Calculations on Mn6Co6WGe5 (Cm) (close pair) with HISS yield a near-Fermi-level density of states (DOS, window half-width ≈ 0.4 eV) of 0.248 states/eV per atom, a near-E_F spin polarization of -10.34 %, a total spin moment per cell of 54.49 μB and a largest local spin magnetic moment μ_spin of 3.913 μB.

Calculations on SnSTe (Imma) with DFT-r2SCAN yield a near-Fermi-level density of states (DOS, window half-width ≈ 0.4 eV) of 0.203 states/eV per atom.

With DFT (LDA), we obtain for a Se dopant on a P site (Se_P) (next to 2 Al and 2 In) in monoclinic Al2In4N3P3 (Cm) (1 in every 9 substituted) a near-Fermi-level density of states (DOS, window half-width ≈ 0.4 eV) of 0.094 states/eV per atom.

Calculations on a neutral Zr-site vacancy (V_Zr) in cubic ordered Hf0.5Zr0.5Al2 (F-43m) (periodic cell with 24 atoms) with MS-B86bl yield a near-Fermi-level density of states (DOS, window half-width ≈ 0.4 eV) of 0.405 states/eV per atom.

Calculations on an Y dopant on a Nb site (Y_Nb) in WC-type niobium mononitride (1 in every 18 substituted) with DFT-r2SCAN yield a near-Fermi-level density of states (DOS, window half-width ≈ 0.4 eV) of 0.258 states/eV per atom.

Calculations on a Zn dopant on a Fe site (Zn_Fe) in tetragonal CaFe4O12Sr3 (P4/mmm) (1 in every 8 substituted) with r²SCAN+rVV10 yield a near-Fermi-level density of states (DOS, window half-width ≈ 0.4 eV) of 0.115 states/eV per atom, a near-E_F spin polarization of 20.76 %, a total spin moment per cell of 25.84 μB and a largest local spin magnetic moment μ_spin of 3.296 μB.

With DFT (LDA), we obtain for a 2D form of AsSnTe3 a near-Fermi-level density of states (DOS, window half-width ≈ 0.4 eV) of 0.453 states/eV per atom.

With DFT-PBEsol, we obtain for a neutral Pd-on-Cu antisite (Pd_Cu) (site 3 of 4) in trigonal Au2Cu4PdSn5 (P3m1) (periodic cell with 36 atoms) a near-Fermi-level density of states (DOS, window half-width ≈ 0.4 eV) of 0.418 states/eV per atom.

Calculations on a neutral Cu-on-Rh antisite (site 2 of 5) in Rh14CuAl (P4/mmm) (32-atom cell) with HSE12s yield a near-Fermi-level density of states (DOS, window half-width ≈ 0.4 eV) of 0.798 states/eV per atom.

Calculations on tetragonal NbSbTi2 (P4/mmm) with r²SCAN+SOC yield a near-Fermi-level density of states (DOS, window half-width ≈ 0.4 eV) of 0.752 states/eV per atom.

With EV93, we obtain for tetragonal CuGeSiTi (P4/nmm) a near-Fermi-level density of states (DOS, window half-width ≈ 0.4 eV) of 0.450 states/eV per atom.

Calculations on a Ge dopant on an In site (Ge_In) in tetragonal InIr2Nb2 (P4/mbm) (1 in every 6 substituted) with DFT-r2SCAN yield a near-Fermi-level density of states (DOS, window half-width ≈ 0.4 eV) of 0.487 states/eV per atom.

With DFT-PBEsol, we obtain for tetragonal As2HgRa2 (P4/mbm) a near-Fermi-level density of states (DOS, window half-width ≈ 0.4 eV) of 0.436 states/eV per atom.

With DFT-HSE06, we obtain for a neutral Mg-on-Zn antisite (Mg_Zn) in trigonal ordered Mg0.875Zn0.125 (P3m1) (periodic cell with 72 atoms) a near-Fermi-level density of states (DOS, window half-width ≈ 0.4 eV) of 0.300 states/eV per atom.

With optB88-vdW, we obtain for C substituting for N (next to 3 Ca, 2 Hf and 1 Ta) in Ca2HfTaN4 (P2/m) (1 in 16) a near-Fermi-level density of states (DOS, window half-width ≈ 0.4 eV) of 0.170 states/eV per atom.

With DFT-PBEsol, we obtain for a neutral Sc-on-Ga antisite (Sc_Ga) (site 1 of 3) in orthorhombic Ga5InSc6 (Immm) (periodic cell with 24 atoms) a near-Fermi-level density of states (DOS, window half-width ≈ 0.4 eV) of 0.770 states/eV per atom.

With DFT-HSE06, we obtain for monoclinic Sn2SrZn (P21/m) a near-Fermi-level density of states (DOS, window half-width ≈ 0.4 eV) of 0.201 states/eV per atom.

Calculations on an Al dopant on a Ga site (Al_Ga) in tetragonal GaRu2W (P4/mmm) (1 in every 8 substituted) with r²SCAN+SOC yield a near-Fermi-level density of states (DOS, window half-width ≈ 0.4 eV) of 0.579 states/eV per atom.

Calculations on a neutral Ge-site vacancy (V_Ge) (site 1 of 6) in trigonal ordered Sn0.3125Ge0.375Si0.3125 (P3m1) (periodic cell with 64 atoms) with r²SCAN+D3(BJ) yield a near-Fermi-level density of states (DOS, window half-width ≈ 0.4 eV) of 0.131 states/eV per atom.

Calculations on an Au dopant on a Cu site (Au_Cu) (next to 4 Ag, 4 Ni and 4 Sn) in monoclinic Ag7Cu2Ni3Sn4 (Pm) (1 in every 4 substituted) with WC yield a near-Fermi-level density of states (DOS, window half-width ≈ 0.4 eV) of 0.444 states/eV per atom.

With DFT-HSE06, we obtain for orthorhombic Co2HfSi4TiZr2 (C222) a near-Fermi-level density of states (DOS, window half-width ≈ 0.4 eV) of 0.401 states/eV per atom, a near-E_F spin polarization of 27.57 %, a largest local spin magnetic moment μ_spin of 1.869 μB and an E_mix (ref. HfZrCoSi2 and TiZrCoSi2, both I-4m2) of 8.012 meV atom⁻¹.

With DFT-HSE06, we obtain for a neutral Mg-site vacancy (V_Mg) in tetragonal MgRh2Ta (I4/mmm) (periodic cell with 32 atoms) a near-Fermi-level density of states (DOS, window half-width ≈ 0.4 eV) of 0.286 states/eV per atom.

With HISS, we obtain for a neutral Ti-site vacancy (V_Ti) (site 1 of 2) in orthorhombic C4TaTi3 (Cmmm) (periodic cell with 32 atoms) a near-Fermi-level density of states (DOS, window half-width ≈ 0.4 eV) of 0.154 states/eV per atom.

With DFT-PBEsol, we obtain for AgAu3Sb (C2/c) a near-Fermi-level density of states (DOS, window half-width ≈ 0.4 eV) of 0.337 states/eV per atom.